formula	symmetry	method	V/N [Å3/atom]
WRu2B5	P-6m2	r2SCAN meta-GGA	9.4